First-principles data

Within r²SCAN, polar orthorhombic (Pca21) HfO$_{2}$ with Ce on 12.5% of the cation sites ((111) epitaxial film, biaxial strain of -2%, alloy modelled by one Hf$_{28}$Ce$_{4}$O$_{64}$ SQS, spatially uniform switching via a tetragonal structure) (remark: not checked against measurements; the tetragonal structure is distorted) is found to have a ferroelectric switching barrier of 49.1 meV per formula unit, an energy of the switched state relative to the initial state, with the dopant sites unchanged of 11.5 meV per formula unit and a ferroelectric polarization P$_{s}$ along c, half of the total reversal 2P_s of 50.2 μC/cm². Within r²SCAN+rVV10, the reaction Si-C + H2 → Si-H + H-C of one molecule with one Si-C bond in amorphous hydrogenated silicon carbonitride (a-SiCN:H) containing 21 at.% hydrogen (Si$_{46}$N$_{32}$C$_{26}$H$_{28}$ model) (attack on Si bonded to 3 N and 1 C, cleaving one typical 1.9 Å bond to C that carries 1 H and 3 Si, at 87°, 123° and 136° to that bond) (remark: not checked against measurements; the glass is a bond-switching model; this glass's gap and easiest reactions may be those of defects) is found to have an energy of the pre-reaction complex relative to the gas-phase molecule and the bare glass of 0.14 eV. Within r²SCAN, Be substituting for Si at an undissociated screw dislocation in Si (space group Fd$\bar{3}$m, no. 227) (Burgers vector 1/2⟨110⟩, line along ⟨110⟩, core structure: glide set, reconstructed with a double period, one defect per 15.4 Å of line) (remark: not checked against measurements) is found to have an ε(0/-1) − E$_{VBM}$,bulk at the core of 0.30 eV, an ε(-1/-2) − E$_{VBM}$,bulk at the core of 0.54 eV, a charge transition level ε(0/-1) in the bulk, relative to the VBM of 0.10 eV and a charge transition level ε(-1/-2) in the bulk, relative to the VBM of 0.29 eV. Within HSE06 on r²SCAN geometries, an H atom (of a hydroxyl; nearest O at 1.005 and 2.85 Å; its O has Ga at 1.89 Å (which has 4 O), Zn at 2.14 Å (5 O), In at 2.27 Å (5 O); H at 1.286 Å) at two interstitial H from a split H2 (charge 0; as one H on metal and a hydroxyl; the metals nearest to either H are Zn at 1.7 Å, Zn at 1.8 Å, Ga at 2.3 Å, Zn at 2.5 Å and In at 2.7 Å) in amorphous phase of In-Ga-Zn-O with 1:3:6 cation stoichiometry (remark: such values missed their lab check, which had only other elements; a learned potential made the glass) is found to have a ²H C_Q of 0.197 MHz and a quadrupolar asymmetry parameter η$_{Q}$ of 0.06. Within PBEsol on r²SCAN geometries, an extra Nb atom in amorphous Ru46W28N26 (relaxed from the largest voids, mean over sites) (remark: the same calculation in r2SCAN missed its lab check; a learned potential made the glass; the glass settled further at some sites; an estimate, as the glass settled further at some sites; single hops understate the barrier to diffusion) is found to have a saddle-point solution energy of the lowest-barrier hop vs. bulk Nb of 0.32 eV. Ta$_{i}$ in alpha-Al$_{2}$O$_{3}$ (charge -1, spin 1, about C1 symmetry, nucleus: O with 3 Al at 1.86 to 1.94 Å and 1 Ta at 2.14 Å, 2.14 Å from the atom with the most spin) was studied in DD-PBE0 on HSE06 geometries (remark: this charge is never the stable one; the ground state is unsure), where its isotropic hyperfine parameter a for ¹⁷O equals -2.49 MHz, its uniaxial hyperfine constant b of the oxygen-17 nucleus (A∥ = a + 2b) equals 3.09 MHz, its C$_{Q}$(¹⁷O) equals -1.31 MHz and its Voronoi atomic spin population ρ equals 0.093 electrons. A surface Hf atom (bonded to 4 O, and to 2 O of the adsorbate; 0.8 Å below the adsorbate-free surface's top heavy atom) beside intact adsorbed CoCp(CO)2 on clean (001) face of HfO$_{2}$ in the monoclinic phase (surface concentration Γ = 0.95 nm⁻²) was studied in HSE06 ΔSCF on r²SCAN+rVV10 geometries (remark: its lab check passed, but had no case like this; the surface is metastable, as it has a lower form; a bond of the surface opens; less sure, as electrons probably drifted into a level that the hole pulls down; less sure for a transition metal in a compound), where its XPS chemical shift of Hf 4f7/2 from the substrate component equals -0.07 eV. An O atom (bonded to 1 In and 2 Ga; 3.83 Å from the defect) at interstitial H (charge -1; as H on metal; nearest metals Ga at 1.6 Å, Ga at 2.1 Å, In at 3.1 Å, Ga at 3.3 Å and Ga at 3.4 Å) in amorphous In-Ga-Zn oxide (In:Ga:Zn = 1:4:1) was studied in r²SCAN (remark: not checked against measurements; a learned potential made the glass; usually not the lowest form at this charge; includes a lasting rearrangement of the glass; without the cell's charged background, about 0.2 eV higher per unit of positive charge; with the core hole its sign may differ), where its initial-state O 1s core-level shift (CLS) from the mean O binding energy in the defect-free film equals 0.18 eV and its ΔE$_{B}$(O 1s, initial state) with respect to the same site in the defect-free cell equals 0.06 eV. Within HSE06-D3(BJ)//r²SCAN+rVV10, the reaction Mg* + 2 F* + 2 Zn(C2H5)2(g) → Mg vacancy + Mg(C2H5)2(g) + 2 ZnF(C2H5)(g) at a top Mg atom (originally bonded to 5 F) on (110) MgF$_{2}$ surface (1.58 nm^2 surface supercell) (remark: r2SCAN+rVV10 missed its lab check on which materials etch) is found to have an overall reaction energy per atom removed of 7.86 eV. CH2CH2I adsorbed on Mo(110) precovered with 10.7 CO per nm² (1.12 nm² cell) was studied in RPBE//rev-vdW-DF2 (remark: the same calculation in rev-vdW-DF2 missed its lab check on clean surfaces; an adsorbed state may be short-lived), where its ΔΔE_ads vs. clean surface (positive = weaker binding) equals 3.01 eV. A Cl atom (in Cl3Si; bonded to Si; one of 2 alike) of the adsorbed product of the step SiCl3* → SiCl2* + Cl* (earlier: Si2Cl6 dissociates at its bond to SiCl3; SiCl3 = trichlorosilyl) on clean wz-ZnO(10$\bar{1}$0) surface (surface concentration Γ = 0.75 nm⁻²) was studied in HSE06 ΔSCF on r²SCAN+rVV10 geometries (remark: not checked against measurements; the product may have lower forms), where its Cl 2p3/2 binding energy minus that of Cl bonded to Si in gaseous Si$_{2}$Cl$_{6}$ equals -2.18 eV. The etch step (*C)3Si• + ClF3(g) → (*C)3SiF + ClF2(g) (the dangling bond taking F from ClF3) on 4H-SiC(0001), with one H on each top Si atom (0.98 nm² cell) was studied in r²SCAN+rVV10 (remark: this method missed its lab check on barriers; a state is metallic, and so sensitive to the k-mesh; a structure isn't fully relaxed; no saddle was found; on the hexagonally stacked one of this polytype's two terraces; semilocal DFT tends to lower or remove radicals' barriers), where its largest forward energy span between any two states of the reaction profile, including desorption equals 0.30 eV. The reaction PH3(g) + Cl* → PH2* + HCl(g) (exchange with a surface group; the two bonds swap partners) at a surface Sn atom next to Ge on Cl-passivated Ge(001)-(2×1) (periodic surface cell, 2.56 nm²) was studied in transition-state theory on rev-vdW-DF2//r²SCAN+rVV10 (remark: not checked against measurements), where its log10 r (r in s⁻¹ per free site), from the gas phase at 1 Torr and 300 °C equals -2.1, its log10 r (r in s⁻¹ per free site), from the gas phase at 1 Torr and 400 °C equals -1.5, its log10 r (r in s⁻¹ per free site), from the gas phase at 1 Torr and 500 °C equals -1.0 and its log10 of the rate constant in s⁻¹ from the adsorbed state at 300 °C equals 7.0. Within rev-vdW-DF2//r²SCAN+rVV10, the etch step (*Ge)Ge(OH)3 + H2O(g) → *GeH + Ge(OH)4(g) (H2O breaking the last Ge-Ge back bond; once the site has reacted with 2 H2O) on Ge(111), with one H on each top Ge atom (1.25 nm² cell) (remark: r2SCAN+rVV10 missed its lab check on barriers) is found to have an activation energy from the adsorbed state of 1.53 eV and a relative TS energy (separated reactants = 0) of 1.07 eV. the product complex for the gas-phase ligand-exchange reaction IrH$_{3}$F$_{3}$ + AlH$_{3}$ → IrH$_{4}$F$_{2}$ + AlH$_{2}$F (spin-3/2 state) was studied in r²SCAN-D4//ωB97X-D3(BJ) (remark: not checked against measurements; a species has a lower, rearranged form; strong spin-orbit coupling is left out; a species is a high-lying quartet, not what would really form), where its enthalpy change from the free reactants at 298 K equals -422.2 kJ/mol. Within r²SCAN+rVV10, Pd_5 on clean β-Si$_{3}$N$_{4}$(0001) (most stable cluster geometry obtained, surface reaction not included) (remark: this method missed its lab check; the surface is metastable, as it has a lower form) is found to have an E$_{b}$/n relative to isolated adatoms (positive = attractive) of -0.07 eV, a reaction energy for cluster(N) → cluster(N−1) + isolated adatom, all adsorbed of -0.22 eV, an E$_{bind}$ per atom, free-atom reference (positive = stable) of 4.26 eV and a splitting energy into 3-atom + 2-atom adsorbed clusters of -0.68 eV. Within binary-encounter-Bethe (BEB) theory on G0W0 levels//ωB97X-D3(BJ), gaseous SbH(iPr)2 (name: hydridodiisopropylantimony) (remark: not checked against measurements) is found to have a total cross section for ionization by electron impact at 70 eV of 23.6 Å², a total cross section for ionization by electron impact at 100 eV of 22.4 Å², a total cross section for ionization by electron impact at 200 eV of 17.2 Å², a total cross section for ionization by electron impact at 500 eV of 9.81 Å² and a total cross section for ionization by electron impact at 1000 eV of 5.87 Å². Si3Ge (P-4m2) with Sn on 0.521% of the Si sites (1.9×10²⁰ cm⁻³) (ordered alloy, periodic array of neutral dopants, site beside 2 Si and 2 Ge, at the undoped r2SCAN lattice, site symmetry mm2, no spin-orbit coupling) was studied in LAK on r²SCAN geometries (remark: not checked against measurements; another form is close in energy, and other methods may prefer it), where its ratio of doped to pristine conduction band velocity where E$_{F}$ would lie with one electron per dopant, corrected for the array's zone folding equals 1, its retained spectral weight (unfolded conduction band, at the level for 1 electron/dopant) equals 100 %, its tin admixture in the conduction band at the level reached if each dopant gave one electron equals 0.5 % and its contribution of the replaced host atom to the conduction band before doping, at the Fermi level for one electron per dopant equals 0.4 %. An O atom (bonded to 4 Ga; 3.45 Å from the defect) at interstitial H (charge +1; as a hydroxyl; nearest metals Ga at 2.5 Å, In at 2.6 Å, Ga at 2.6 Å, In at 2.7 Å and In at 2.9 Å) in a-In-Ga-O (cation ratio In:Ga = 1:2) was studied in r²SCAN (remark: such values missed their lab check; a learned potential made the glass), where its ¹⁷O quadrupole coupling constant (C_Q) equals -3.21 MHz and its quadrupolar asymmetry parameter η$_{Q}$ equals 0.63. A Mg$_{B}$-O$_{N}$ pair in h-BN (space group P6$_{3}$/mmc, no. 194) (at the measured lattice, charge -1, spin 1/2, about Cs symmetry, nucleus: O with 2 B at 1.40 to 1.41 Å and 1 Mg at 2.01 Å, part of the defect, 3.48 Å from the atom with the most spin) was studied in HSE, where its spin-up minus spin-down p occupation in the atom's PAW sphere equals 0.018 electrons. Within RPBE, MoB (space group I41/amd) (remark: not checked against measurements) is found to have an aa component of the squared intraband plasma frequency, (ħω_p,aa)² of 31.9 eV² and a squared Drude plasma frequency (ħω_p)² along c of 21.2 eV². The reaction Co* + DME(g) → Co(DME)* (DME = 1,2-dimethoxyethane) at the added Co atom (originally bonded to 4 Cl) on (10$\bar{1}$4) CoCl$_{2}$ with one additional CoCl$_{2}$ unit (1.49 nm^2 surface supercell) was studied in RPBE//r²SCAN+rVV10 (remark: not checked against measurements; its electronic state is in doubt), where its reaction energy ΔE for taking up the ligand equals -0.28 eV. Within HSE, V_Ge near the GeO$_{2}$/Ge(001) interface (0.9 Å into the Ge from interface 1, at a site bonded to 2 Ge + 2 O) (remark: one site in one model) is found to have a net spin polarization N↑ − N↓ in charge state -3 of 1 Bohr magnetons, a minimum O-Ge distance across the vacancy (q = -3) of 1.82 Å and a highest Hirshfeld atomic spin density, on Ge, q = -3 of 0.16 Bohr magnetons. Interstitial Mo in Ta2N (space group P-31m) was studied in optB86b-vdW on r²SCAN geometries (remark: not checked against measurements), where its solution energy of Mo relative to bulk Mo equals 7.00 eV. aqueous [Pb(C3H3O4)(H2O)3]⁺ (roughly square pyramidal, singlet, ligand bound by 2 carboxyl O, protonated at carboxyl O; ligand, in any protonation state: malonate) was studied in ωB97M-V/SMD//B3LYP-D4 with no outer waters, where its Pb partial atomic charge (IAO) equals 1.34 e, its malonate group charge from IAO analysis equals -0.65 e, its average net charge per water ligand from IAO population analysis equals 0.10 e and its maximum hydrogen IAO charge equals 0.435 e. F-adsorbed ZrN(100) (θ = 2.4 F/nm², initially adsorbate-free surface) (0.84 nm^2 surface supercell) was studied in RPBE//r²SCAN+rVV10, where its work function equals 3.66 eV and its work function change relative to the unmodified surface equals 1.53 eV. Antisite disorder in CoSi2 (space group Fm-3m) (long-range order parameter 0.89, where 1 is ordered and 0 random, begun with parallel moments) was studied in r²SCAN on PBEsol geometries (remark: this functional tends to overestimate metals' moments), where its mean absolute value of the on-site magnetic moments m$_{i}$ equals 0.06 Bohr magnetons and its max. abs. site magnetic moment equals 1.81 Bohr magnetons. A Sc$_{Al}$-H$_{i}$ pair in AlN (net magnetization 0 μB (q = +1), 1 μB (q = 0), metastable geometry for q = 0) was studied in HISS (remark: one charge is never the lowest (negative U); this method missed its lab check), where its (0/1+) donor level above the valence band equals 5.34 eV and its (0/1+) donor level below the conduction band equals 1.28 eV. Within HISS, S on C's site near the interface of SiO2 on the polar faces of 4H-SiC (1.2 Å into the 4H-SiC from interface 1, the Si face, (0001), of 4H-SiC against SiO2, at a site bonded to 4 Si) (remark: one site in one model; the same calculation in HSE06 missed its lab check) is found to have a +2/0 trap level above the valence band edge of 4H-SiC of 2.98 eV. TaClI$_{4}$ + HCl → TaCl$_{2}$I$_{3}$ + HI (gas-phase protonolysis) was studied in transition-state theory with Eckart tunneling on PW6B95-D3(BJ)//ωB97X-D3(BJ) (remark: the same calculation in ωB97M-V missed its lab check on rates), where its decadic logarithm of the reaction rate constant in cm³ per molecule per second at 100 °C in the high-pressure limit equals -15.3, its decadic logarithm of the reaction rate constant in cm³ per molecule per second at 200 °C in the high-pressure limit equals -14.8, its decadic logarithm of the reaction rate constant in cm³ per molecule per second at 300 °C in the high-pressure limit equals -14.5 and its decadic logarithm of the reaction rate constant in cm³ per molecule per second at 400 °C in the high-pressure limit equals -14.2. Within r²SCAN+rVV10, the reaction O-H* + SnMe(NMe2)3 → O-SnMe(NMe2)2* + HNMe2 (first ligand exchange) on bixbyite-structure In$_{2}$O$_{3}$(111) surface hydroxylated with 3.4 bridge-bonded OH per nm² (periodic surface cell, 1.78 nm²) is found to have a length of the newly formed Sn-O bond in the product of 2.55 Å. Within PBEsol ΔSCF on r²SCAN geometries, Zr on Sc's site next to Zr on Sc's site in cubic Sc2O3 (space group Ia-3) (charge 0, on the Sc site with 6 O at 2.08 to 2.16 Å, atom: Zr with 6 O at 2.07 to 2.31 Å, part of the defect) (remark: such values missed their lab check, which had only other elements) is found to have a Zr 3d XPS chemical shift vs. Zr on the Sc site (q = +1) of -1.32 eV.